{"formula": "reaction Al(CH3CH(CH2)CH3)3* → Al(CH3CH(CH2)CH3)2* + CH3CH(CH2)CH3* on Al-terminated RuAl(100) precovered with 6.2 CO per nm²", "case": "surface cell area 1.61 nm²", "xc": "optB88-vdW//rev-vdW-DF2", "remark": "the same calculation in rev-vdW-DF2 missed its lab check on clean surfaces' barriers; the layer rearranges into a higher form than its reference, and a lower one may exist; an adsorbed state may be short-lived; the barrier may be far too high, as the path may not begin at the reactant's lowest pose; only an estimate, as no saddle converged", "activation barrier from the adsorbed reactant [eV]": 1.32}
{"formula": "Ru atom inserted into amorphous La₂Hf₂O₇", "case": "in the -1 charge state, mean over the most stable site of each cell", "xc": "r²SCAN", "remark": "this method missed its lab check; a learned potential made the glass", "distance from Ru to its nearest atom [Å]": 2.05}
{"formula": "pristine Cu(110)", "case": "band of the umbrella of CH3 bonded to N (mixed with the antisymmetric deformation of CH3 bonded to Si; 2 modes per cell) at the reacting site after the step SiMe3(NMe2) → SiMe3* + NMe2*, cell area 1.1 nm²", "xc": "r²SCAN+rVV10", "remark": "the product may have lower forms", "share of the named motion in the band [%]": 73}
{"formula": "pristine Mo(110)", "case": "band of the symmetric Mo-C stretch of CH2 bonded to C and three Mo (mixed with the skeletal bend at CH2 bonded to C and three Mo; skeletal bend at Mo bonded to C and 10 Mo; one mode per cell) at the reacting site before the step Et* → CH2=CH2* + H* (earlier: Et is adsorbed alone), cell area 1.1 nm²", "xc": "r²SCAN+rVV10", "mean length of the stretching bonds [Å]": 2.282, "Cartesian force constant between the bond's two atoms (along the bond) [eV/Å²]": 4.9, "share of the named motion in the band [%]": 63}
{"formula": "reaction AlH3(N(CH3)3)* → AlH2(N(CH3)3)* + H* on Al/Cu-terminated θ-CuAl2(101)", "xc": "RPBE//rev-vdW-DF2", "remark": "this method puts whole depositions too far uphill; a bond is so stretched that an adsorbate may be little more than its pieces", "reaction energy (each species adsorbed separately) [eV]": -0.44}
{"formula": "anatase (TiO₂)", "case": "Cu substituting for Ti, total magnetic moment 3 μB for q = 0 and 2 μB for q = -1", "xc": "DD-r²SCAN", "remark": "the same atoms are lower as another defect; the host also self-traps holes; from an extrapolated curve; such barriers missed their lab check, and real ones can be far lower", "classical capture barrier from the configuration-coordinate curves (hole capture at charge -1) [eV]": 0.00, "Marcus capture barrier (hole capture at charge -1) [eV]": 0.00}
{"formula": "homogeneous gas-phase protolytic reaction between Ga(OH)F₂ and H₂O producing Ga(OH)₂F and HF", "xc": "collision-limit rate theory on r²SCAN-D4//ωB97X-D3(BJ)", "remark": "the same calculation in ωB97M-V missed its lab check on rates; no saddle was found, and the real rate may be far lower", "log10 of an upper bound on the rate constant in cm³ molecule⁻¹ s⁻¹ (100 °C, high-pressure limit)": -13.0, "log10 of an upper bound on the rate constant in cm³ molecule⁻¹ s⁻¹ (200 °C, high-pressure limit)": -12.3, "log10 of an upper bound on the rate constant in cm³ molecule⁻¹ s⁻¹ (300 °C, high-pressure limit)": -11.8, "log10 of an upper bound on the rate constant in cm³ molecule⁻¹ s⁻¹ (400 °C, high-pressure limit)": -11.5}
{"formula": "3-atom Cu cluster on Ge(100)-(2×1):H with one H on each dimer atom", "xc": "r²SCAN+rVV10", "remark": "this method missed its lab check; reactions weren't searched for, so a lower one may exist", "energy of a form that breaks surface bonds, relative to the lowest intact form [eV]": -1.16}
{"formula": "aqueous reaction of water with the Ta₂O₅ model cluster TaO(OH)₂-OTaO(OH)₂ that breaks the Ta–O bond", "case": "hydrolysis in pure water, 6 additional explicit water molecules", "xc": "PBE0-D3(BJ)/SMD//B3LYP-D4", "remark": "this method missed its lab check; the change with temperature is unreliable; the metal has fewer neighbors than in many solids, so may react far more easily than its film; the metal may hold too few waters; ωB97M-V's barriers on metals are below measured ones; forms with a further bridge, which can be much lower, were left out", "log10 of the Eyring rate per bond in s⁻¹ (80 °C, in pure water)": 3.5, "log10 of the Eyring rate per bond in s⁻¹ (160 °C, in pure water)": 5.1}
{"formula": "alpha-Al2O3", "sg": "R-3c", "case": "interstitial Ta, net spin 1 μB at charge +2 and 2 μB at charge +1", "xc": "DD-r²SCAN", "remark": "one charge is never the lowest (negative U); such values missed their lab check", "relaxation energy (charge +2, from the geometry of charge +1) [eV]": 1.15, "Huang Rhys factor (charge +2, from the geometry of charge +1)": 17, "effective phonon energy (charge +2, along the +2/+1 configuration coordinate) [meV]": 55, "relaxation energy (charge +1, from the geometry of charge +2) [eV]": 1.17, "Huang Rhys factor (charge +1, from the geometry of charge +2)": 17, "effective phonon energy (charge +1, along the +2/+1 configuration coordinate) [meV]": 57}
{"formula": "Ta₄N₃", "sg": "I4/mmm", "case": "F bound to the N vacancy, minimum-energy N position, F coordination: 5 Ta + 4 N", "xc": "r²SCAN+rVV10 on rescaled r²SCAN geometries", "remark": "not checked against measurements; includes the vacancy's move to another kind of site", "binding energy of interstitial F to the vacancy (positive if they attract, without zero-point energy) [eV]": 1.10, "binding energy of interstitial F to the vacancy (positive if they attract, with zero-point energy from r2SCAN) [eV]": 1.10}
{"formula": "wurtzite GaN", "sg": "P63mc", "case": "Ca on Ga's site next to Mn on Ga's site, net spin 4 μB at charge -1 and 5 μB at charge -2", "xc": "r²SCAN", "remark": "the pair isn't bound at some charges; such barriers missed their lab check, and real ones can be far lower", "classical capture barrier from the configuration-coordinate curves (electron capture at charge -1) [eV]": 0.10, "Marcus capture barrier (electron capture at charge -1) [eV]": 0.10, "Marcus capture barrier (hole capture at charge -2) [eV]": 0.97}
{"formula": "the gas-phase dissociation Sn(MeCp)2⁻ (rearranged) → Sn(MeCp)⁻ (rearranged) + MeCp", "xc": "ωB97M-V//ωB97X-D3(BJ)", "remark": "not checked against measurements", "dissociation energy at 0 K [eV]": 2.22}
{"formula": "α-cristobalite SiO₂(101) surface with 4.9 single silanol groups per nm²", "case": "band of the Si-O stretch of OH bonded to Si (mixed with the motion of the slab's own bonds; bend of OH bonded to Si; the higher in wavenumber of 2 such; 7 modes per cell) at the reacting site before the step Zr-O-H* + HfCl4 → Zr-O-HfCl3* + HCl (earlier: ZrCl4 binds at O-H and loses Cl as HCl, then H2O replaces the grafted group's Cl with OH, releasing HCl (three times)), cell area 1.6 nm²", "xc": "r²SCAN+rVV10", "remark": "such values missed their lab check in r2SCAN+rVV10", "harmonic wavenumber (intensity-weighted mean) [cm-1]": 950, "harmonic wavenumber with D in place of H [cm-1]": 925}
{"formula": "amorphous oxide with a metal composition of In:Ga:Zn = 3:2:1", "case": "Ga atom (bonded to 4 O; to 5 O without the defect; 2.38 Å from the defect) at an O vacancy holding one H (charge +1; as H on metal; the missing O was bonded to 3 In and 1 Ga; nearest metals In at 2.1 Å, In at 2.3 Å, In at 2.3 Å, Ga at 2.4 Å and Ga at 3.7 Å)", "xc": "LAK on r²SCAN geometries", "remark": "such values missed their lab check; a learned potential made the glass", "quadrupole coupling C_Q of ⁷¹Ga [MHz]": 20.3}
{"formula": "F_O defect in a-In-Ga-Zn-O with a cation ratio of In:Ga:Zn = 1:4:1", "case": "O site originally coordinated by three Ga atoms at 1.83, 1.87 and 1.97 Å", "xc": "HISS", "remark": "a learned potential made the glass; not checked against measurements; one site in one model", "Fermi level, counted upwards from the conduction band minimum, at which the ion takes two electrons and parts into a neutral O vacancy and a distant ion (charge +1) [eV]": 0.11}
{"formula": "2H-MoSe2 (P63/mmc) with Os on 4.17% of the Mo sites (6.7×10²⁰ cm⁻³)", "case": "bulk layered crystal, periodic array of neutral dopants, at the undoped r2SCAN+rVV10 lattice, site symmetry mm2, no spin-orbit coupling", "xc": "r²SCAN on r²SCAN+rVV10 geometries", "remark": "not checked against measurements; another form is close in energy, and other methods may prefer it; one dopant per cell can't show mixed charge states", "number of free carriers per dopant in the host's bands": 0.00}
{"formula": "BN", "sg": "F-43m", "case": "Mn substituting for B, net charge +2, total spin 1, approximate point group Td", "xc": "r²SCAN on HSE06 geometries", "net spin on all the B atoms [electrons]": 0.17, "net spin on all the Mn atoms [electrons]": 2.02, "net spin on all the N atoms [electrons]": -0.20}
{"formula": "a-HfO₂/a-InGa₃Zn₂O₈ stack", "case": "O atom (bonded to 1 Ga at 1.90 Å and 2 Hf at 2.01 to 2.05 Å; 0.7 Å into the amorphous HfO2 from the interface) in a stack", "xc": "r²SCAN ΔSCF on HSE06 geometries", "remark": "atoms' shifts narrowly missed their lab check; one small model of the interface", "core-level O 1s binding-energy shift (relative to the mean line inside the amorphous HfO2) [eV]": 0.93}
{"formula": "amorphous In-Ga oxide (In:Ga = 1:2)", "case": "Ga atom (neighbours O at 1.84, 1.86, 1.86 and 1.89 Å; nearest metal Ga at 3.22 Å; 2.24 Å from the defect) at interstitial H (charge +1; as a hydroxyl; nearest metals Ga at 2.2 Å, Ga at 2.4 Å, Ga at 2.5 Å, In at 2.9 Å and Ga at 3.3 Å)", "xc": "r²SCAN ΔSCF", "remark": "not checked against measurements; a learned potential made the glass; without the cell's charged background, about 0.2 eV higher per unit of positive charge", "core-level Ga 2p binding-energy shift (relative to its element's mean in the defect-free film) [eV]": 0.18}
{"formula": "post-reaction complex of the gas-phase protolysis WCl₄F + HF → WCl₃F₂ + HCl", "case": "doublet state", "xc": "ωB97X-D3(BJ)", "W-Cl distance (bond that the reaction breaks) [Å]": 2.68, "W-Cl Mayer bond order (bond that the reaction breaks)": 0.35, "H-F distance (bond that the reaction breaks) [Å]": 3.26, "H-F Mayer bond order (bond that the reaction breaks)": 0.00, "W-F distance (bond that the reaction forms) [Å]": 1.83, "W-F Mayer bond order (bond that the reaction forms)": 1.09}
{"formula": "rutile SnO₂", "sg": "P4₂/mnm", "case": "In substituting for Sn neighboring Al substituting for Sn, charge -1, spin 1/2, about Cs symmetry, nucleus: Sn with 6 O at 2.06 to 2.10 Å, 3.56 Å from the atom with the most spin", "xc": "r²SCAN on HSE06 geometries", "remark": "the isotropic part lacks core polarization", "isotropic ¹¹⁹Sn hyperfine coupling a [MHz]": 39.7, "axial ¹¹⁹Sn hyperfine coupling b (A∥ = a + 2b) [MHz]": -0.42}
{"formula": "3C-SiC", "case": "Ni in an interstitial position, q = +1, 1 unpaired spin, defect density 1e20 cm⁻³, RTA at 300 K without phonon-carrier scattering", "xc": "HSE06 (partly with r²SCAN force constants) + T-matrix and Boltzmann transport", "remark": "the same calculation in r2SCAN missed its lab check on dopants that give free carriers; the defect's scattering is probably a little low; leaves out scattering by the defect's spin or reorientation; may not be converged in the phonon mesh", "phonon frequency (below which 50% of the heat is carried) [THz]": 2.3, "phonon mean free path (below which 50% of the heat is carried) [nm]": 1300}
{"formula": "amorphous In-Ga-Zn oxide (In:Ga:Zn = 2:3:1)", "case": "Ga atom (bonded to 5 O; 2.82 Å from the defect) at interstitial H (charge +1; as a hydroxyl; nearest metals Ga at 2.4 Å, Ga at 2.6 Å, In at 2.7 Å, Ga at 2.8 Å and Ga at 3.0 Å)", "xc": "LAK on r²SCAN geometries", "remark": "such values missed their lab check; a learned potential made the glass", "quadrupole coupling C_Q of ⁷¹Ga [MHz]": 10.6}
{"formula": "initially bare hexagonal La2O3(0001), after replacing 5.8 O per nm² by 2 Br each", "case": "1.20 nm² cell", "xc": "RPBE//r²SCAN+rVV10", "remark": "a rebuilt layer, which a real surface needn't reach", "shift of the vacuum level from the unmodified surface (against the potential deep in the slab) [eV]": 1.59}
{"formula": "HfO2", "sg": "Pca21", "case": "F on O's site next to La on Hf's site, charge +1, spin 1/2, on the O site with 3 Hf at a mean 2.10 Å, about C1 symmetry, nucleus: F with 2 Hf at 2.11 to 2.18 Å and 1 La at 2.46 Å, part of the defect, 3.41 Å from the atom with the most spin", "xc": "r²SCAN on HSE06 geometries", "remark": "a lower, rearranged state exists; the electron may be partly the host's own", "net spin on the atom (in its Voronoi cell) [electrons]": 0.000}
{"formula": "splitting of SiH₂Cl₂* into SiH₂Cl* and Cl* on Si-terminated RhSi(011) in the MnP structure type, indexed with b < a < c, precovered by 12.6 Si per square nanometre", "case": "surface cell area 1.58 nm²", "xc": "harmonic transition-state theory on optB88-vdW//rev-vdW-DF2", "remark": "the same calculation in rev-vdW-DF2 missed its lab check on clean surfaces' barriers; the surface itself rearranges; the search may have missed a lower arrangement of the layer", "log10 of the backward rate constant in s⁻¹ (300 °C, per site at unit coverages)": 0.1}
{"formula": "Br-covered GaAs(110) at a coverage of 5.9 Br atoms/nm², starting from the clean surface", "case": "1.35 nm² surface cell", "xc": "HSE06//r²SCAN+rVV10", "remark": "a rebuilt layer, which a real surface needn't reach; r2SCAN+rVV10 missed its lab check on level shifts", "highest occupied level of the slab's upper half (relative to vacuum) [eV]": -6.58, "lowest unoccupied level of the slab's upper half (relative to vacuum) [eV]": -4.63}
{"formula": "O interstitial near the amorphous HfO₂/amorphous InGaZn₄O₇ interface", "case": "1.0 Å deep in the amorphous InGaZn₄O₇ measured from interface #2, number of bonds: 2 to O for charge +2 e, 2 to Hf and 1 to Zn for charge -2 e", "xc": "HSE", "remark": "one site in one model; a metastable level; the glass itself may hold the carrier; includes a wider rearrangement of the stack; not converged with the cell's size; its depth differs with its charge; this method missed its lab check", "vertical level above valence band of amorphous InGaZn4O7 (charge -1 to -2) [eV]": 3.10, "relaxation energy after the vertical transition (charge -1 to -2) [eV]": 1.61, "vertical level above valence band of amorphous InGaZn4O7 (charge -2 to -1) [eV]": 0.47, "relaxation energy after the vertical transition (charge -2 to -1) [eV]": 1.02, "mass-weighted displacement ΔQ between the charge states (-1/-2) [amu^½ Å]": 4.7}
{"formula": "lone Hf ad-atom on Ir(111)", "xc": "r²SCAN+rVV10", "remark": "this method missed its lab check on metal adatoms", "adsorption energy from the free atom (negative if bound) [eV]": -8.146}
{"formula": "W₅Si₃", "sg": "I4/mcm", "case": "W₅Si₃-type crystal, [001] shear loading on (010), cell otherwise free to relax", "xc": "r²SCAN", "volume change (at 21% shear strain) [%]": 2.1, "volume change (at 22.6% shear strain) [%]": 2.3, "volume change (at 24.5% shear strain) [%]": 2.7, "volume change (at 28% shear strain) [%]": 3.4}
{"formula": "amorphous oxide of In and Zn in the atomic ratio 1:1", "case": "In atom (bonded to 5 O; 3.18 Å from the defect) at interstitial H (charge -1; as a hydroxyl; nearest metals In at 2.5 Å, In at 2.7 Å, In at 2.8 Å, In at 2.8 Å and In at 3.1 Å)", "xc": "r²SCAN", "remark": "not checked against measurements; a learned potential made the glass; it may ionize in a larger cell; metals trap two of the electrons, and in HSE06 such forms are almost never as stable as charge +1; without the cell's charged background, about 0.2 eV higher per unit of positive charge; with the core hole its sign may differ", "initial-state In 1s binding-energy shift (relative to its element's mean in the defect-free film) [eV]": -0.06, "initial-state In 1s binding-energy shift (relative to the same atom without the defect) [eV]": 0.07}